First-principles data

Ni7SbP2 [I4/mmm] was studied in r²SCAN, where its shear modulus equals 62.7 GPa, its Young's modulus equals 170 GPa, its Poisson ratio equals 0.35, its density equals 8.21 g/cm³, its hydrostatic bulk modulus equals 195 GPa and its universal anisotropy index equals 1.3. Mg4Au3Bi [R-3m] was studied in r²SCAN, where its energy of formation equals -0.5 eV/atom. CuTiPSe₅ [P1̄] was studied in r²SCAN+rVV10, where its band centre from the valence band top (filled shells, Se 4p) equals -3.12 eV. La₃ScSi₂ [Immm] was studied in r²SCAN, where its electrons per atom (filled shells, La 5d) equals 2.2, its band centre from the Fermi level (filled shells, La 5d) equals -1.59 eV, its electrons per atom (filled shells, La 4f) equals 0.1, its band centre from the Fermi level (filled shells, La 4f) equals -1.10 eV, its electrons per atom (filled shells, Sc 3d) equals 1.7 and its band centre from the Fermi level (filled shells, Sc 3d) equals -1.24 eV. Within r²SCAN, YNi₄Cu [Cmmm] (remark: metallic, and in good metals electrons carry most of the heat) is found to have a bulk over shear modulus of 2.19, a longitudinal sound speed of 5.59 km/s, a transverse sound speed of 2.97 km/s, a mean sound speed of 3.32 km/s, a Debye temperature of 416 K and a minimum lattice thermal conductivity of 1.1 W/(m K). ScO [Pmmn] was studied in r²SCAN, where its interband ε2 (3 eV) equals 2.4 and its interband ε2 (5 eV) equals 3.0. SrHfNi10 [Pmmm] was studied in r²SCAN, where its resistivity times mean free path along worst axis equals 17.4 ×10⁻¹⁶ Ω m² and its spin polarisation of current equals 6 %. C₃H₇N₂O₄PS [P2₁/c] was studied in r²SCAN+rVV10, where its distance to the next valence band equals 0.00 eV. FrAl₅S₈ [C2/m] was studied in r²SCAN, where its nearest neighbours (Al–S) equals 2.33 Å and its nearest neighbours (Fr–S) equals 3.46 Å. Within r²SCAN, MgPd3Au2 [Cmmm] is found to have a unscreened plasma energy of free electrons of 5.16 eV, a least unscreened plasma energy over polarisations of 4.70 eV, a plasmonic quality −ε1/ε2 at 633 nm of 0.28, a sunlight absorbed by an opaque piece of 37 %, a daylight through a 10 nm film of 27 % and a width of hyperbolic range of 0.00 eV. Within r²SCAN+U, ThPaV₂O₈ [I4̄] is found to have a volume of 13 Å³/atom. Within r²SCAN, Ba₂Ca₂Au₃ [C2/m] is found to have a mean Bader basin volume (Ba) of 31.1 Å³, a mean Bader basin volume (Ca) of 17.2 Å³ and a mean Bader basin volume (Au) of 46.8 Å³. Within HSE, LaCdSnH [P4/nmm] is found to have a calculated band gap of 0.0 eV. Within r²SCAN, NbV₂B [Cmcm] is found to have a colour CIELAB (L*) of 78, a colour CIELAB (a*) of 0.00, a colour CIELAB (b*) of 2 and a colour CIELAB (C*) of 2. Within r²SCAN, Pd₃Zn₅ [Fmmm] is found to have a states at the Fermi level per eV per atom of its element (Pd 4d) of 0.22 and a states at the Fermi level per eV per atom of its element (Zn 3d) of 0.008. Within r²SCAN, Ba₄GaNbO₈ [P2₁/c] is found to have a hole mass (along b) of 8.9 m_e, a hole mass (at 3° from the normal to the bc plane) of 10 m_e and a hole mass (at 3° from c) of 34 m_e. Within r²SCAN, Ta₅Mo₃ [C2/m] is found to have an interband ε2 (0.5 eV) of 94, an interband ε2 (0.75 eV) of 45, an interband ε2 (1 eV) of 33, an interband ε2 (1.25 eV) of 33, an interband ε2 (1.5 eV) of 25 and an interband ε2 (2 eV) of 22. TiRhIr₆ [Fm3̄m] was studied in r²SCAN, where its nearest neighbours (Ir–Ir) equals 2.72 Å, its nearest neighbours (Rh–Ir) equals 2.72 Å and its nearest neighbours (Ti–Ir) equals 2.72 Å. Within r²SCAN, LaBS3O12 [C2/c] is found to have a quadrupole coupling size (B) of 0.466 MHz and a highest NQR line (B) of 0.248 MHz. Ca₂MgRhO₆ [C2/m] was studied in r²SCAN, where its electrons per atom (filled shells, Rh 4d) equals 6.4, its band centre from the valence band top (filled shells, Rh 4d) equals -4.92 eV, its electrons per atom (filled shells, O 2p) equals 5.1 and its band centre from the valence band top (filled shells, O 2p) equals -2.21 eV. Tb3Rh3Ga8 [Immm] was studied in r²SCAN, where its permittivity at 633 nm (ε1) equals 2.5 and its permittivity at 633 nm (ε2) equals 22. Within r²SCAN+rVV10 shifted to the HSE06 gap, Cs₂S₂ [Immm] is found to have a refractive index at 589 nm (along a) of 1.79, a refractive index at 589 nm (along b) of 1.98 and a refractive index at 589 nm (along c) of 1.78. BaCr(PO₄)₂ [C2/m] was studied in r²SCAN+U, where its mean electron mass equals 1.40 m_e. Within r²SCAN shifted to the HSE06 gap, Na₃LiBe₂F₈ [P2₁/c] is found to have a refractive index at long wavelengths of 1.33, an electronic permittivity of 1.78, a refractive index at 589 nm of 1.34, a birefringence at long wavelengths of 0.002, a birefringence at 589 nm of 0.002 and a Abbe number of 130.